DFT results

formula  symmetry  functional  remark  result
W-Al compound W₃Al  Cmmm  r2SCAN meta-GGA  -  volume-normalised absorption cross-section of a small spherical particle in water over 400–700 nm 9.8 μm²/μm³; volume-normalised absorption cross-section of a small spherical particle in water over 700–1350 nm 4.7 μm²/μm³
copper nickel fluoride Cu₂NiF₆  C2/c  r2SCAN+U  -  distance between the nearest copper and fluorine atoms 1.83 Å; distance between the nearest nickel and fluorine atoms 1.96 Å
rubidium silver copper fluoride RbAgCuF₆  C2  r2SCAN shifted to the HSE06 gap  -  theoretical absorption edge offset above Eg 0.10 eV; direct absorption edge (α = 10 μm⁻¹) 2.65 eV; direct optical absorption coefficient α at λ = 589 nm 0.00 per μm; theoretical maximum power conversion efficiency of a 0.5 μm thick solar cell from direct absorption 6.9 %
Sr2Pd4GaGe3  P-4m2  r2SCAN meta-GGA  -  germanium 4s occupation number per atom 1.5; occupied Ge 4s band centre relative to EF -8.73 eV; germanium 4p occupation number per atom 3.0; occupied Ge 4p band centre relative to EF -2.98 eV
Ni-Pt-Cu compound Ni₅Pt₄Cu  C2/m  r2SCAN meta-GGA  -  volume dependence of the magnetic moment, ∂ln m/∂ln V 1.07; B 218 GPa
yttrium zirconium fluoride YZrF₇  P2₁  r2SCAN meta-GGA  -  elastic constant C11 95.1 GPa; elastic constant C12 55.7 GPa; elastic constant C13 23.7 GPa; elastic constant C22 67.5 GPa; elastic constant C23 16.1 GPa; elastic constant C33 133 GPa
Tm₆TeO₁₂  R3̄  r2SCAN shifted to the HSE06 gap  4f levels left out  direct absorption edge (α = 1 μm⁻¹) 4.89 eV; theoretical absorption edge offset above Eg 0.17 eV; direct absorption edge (α = 10 μm⁻¹) 6.14 eV; direct optical absorption coefficient α at λ = 589 nm 0.00 per μm; theoretical maximum power conversion efficiency of a 0.5 μm thick solar cell from direct absorption 0.0 %
La-Ni-Ga compound La₅Ni₂Ga  I4/mcm  r2SCAN meta-GGA  -  mean net atomic charge of La from Bader analysis 0.92 e; mean net atomic charge of Ni from Bader analysis -1.43 e; mean net atomic charge of Ga from Bader analysis -1.74 e
La₂AtBr₅  Pm  r2SCAN+rVV10  -  mean net atomic charge of La from Bader analysis 1.98 e; mean net atomic charge of At from Bader analysis -0.53 e; mean net atomic charge of Br from Bader analysis -0.69 e
gadolinium molybdenum oxide Gd₂MoO₆  C2/c  r2SCAN meta-GGA  -  conduction-band effective mass at 5° from the c axis 5.6 m_0; me* (5° from a*) 28 m_0; me* along b 39 m_0
CaRh4Si3  P4/mmm  r2SCAN meta-GGA  -  partial DOS of Ca 3d states at EF per eV and Ca atom 0.25; partial DOS of Rh 4d states at EF per eV and Rh atom 0.32; partial DOS of Si 3p states at EF per eV and Si atom 0.24
cesium indium bromide Cs₄InBr₅  I4  r2SCAN+rVV10  -  me* (DOS) 3.6 m_0; effective density of states at the conduction band edge at 300 K 1.7e+20 cm^-3; energy separation to the next conduction band 0.40 eV; mh* 1.8 m_0; DOS effective mass m*_DOS (holes) 5.1 m_0; effective density of states for holes at T = 300 K 2.9e+20 cm^-3
ScBC  Immm  r2SCAN meta-GGA  -  scandium 3d occupation number per atom 2.0; occupied Sc 3d band centre relative to EF -3.20 eV; boron 2p occupation number per atom 2.4; occupied B 2p band centre relative to EF -5.89 eV; carbon 2p occupation number per atom 3.2; occupied C 2p band centre relative to EF -6.84 eV
Ti-Ni-Zn compound Ti₂Ni₂Zn  P4/mbm  r2SCAN meta-GGA  -  bulk modulus 156 GPa
vanadium germanide VGe₂  Fddd  r2SCAN meta-GGA  -  elastic constant C11 220 GPa; elastic constant C12 91.0 GPa; elastic constant C13 69.6 GPa; elastic constant C22 211 GPa; elastic constant C23 85.3 GPa; elastic constant C33 235 GPa
La-Pt-Au compound La₈PtAu₂  C2/m  r2SCAN meta-GGA  -  gold 5d occupation number per atom 9.4; occupied Au 5d band centre relative to EF -4.95 eV
CoPt2Zn  Cmmm  r2SCAN meta-GGA  -  ΔEf -0.36 eV/atom
tantalum iron boride TaFeB  P6̄2m  r2SCAN meta-GGA  -  mean net atomic charge of Ta from Bader analysis 1.42 e; mean net atomic charge of Fe from Bader analysis -0.15 e; mean net atomic charge of B from Bader analysis -1.27 e
NZP-type CdZr₄P₆O₂₄  -  r2SCAN meta-GGA  -  me* (DOS) 22 m_0; effective density of states at the conduction band edge at 300 K 2.5e+21 cm^-3; energy separation to the next conduction band 0.31 eV; mh* 3.1 m_0; DOS effective mass m*_DOS (holes) 3.7 m_0; effective density of states for holes at T = 300 K 1.8e+20 cm^-3
cadmium scandium indium chloride CdScInCl₆  P312  r2SCAN+rVV10  -  ΔEf -1.79 eV/atom
CoIr4  I4/m  r2SCAN meta-GGA  metallic, and in good metals electrons carry most of the heat  B/G ratio 1.67; longitudinal wave velocity 5.44 km s⁻¹; sound velocity vT (shear mode) 3.14 km s⁻¹; Debye-averaged speed of sound 3.49 km s⁻¹; θD 435 K; κph,min 1.1 W/m·K
Co₂YGeB  I4mm  r2SCAN meta-GGA  -  unscreened plasma frequency 4.42 eV; root-mean-square Fermi velocity 4.61 ×10⁵ m/s; resistivity–mean free path product (ρλ) 12.4 ×10⁻¹⁶ Ω m²; minimum plasma frequency 3.60 eV; largest intraband plasma frequency 5.73 eV; ρλ product along the best axis 7.33 ×10⁻¹⁶ Ω m²
W-Rh-Cu compound WRh₂Cu  Pmmn  r2SCAN meta-GGA  -  Cu quadrupolar coupling constant CQ (absolute value) 10.1 MHz; Cu NQR frequency ν_NQR (highest line) 5.08 MHz
cesium terbium zinc selenide CsTbZnSe₃  Cmcm  r2SCAN+rVV10  -  a-axis electron effective mass 0.26 m_0; c-axis electron effective mass 1.3 m_0; me* along b 2.2 m_0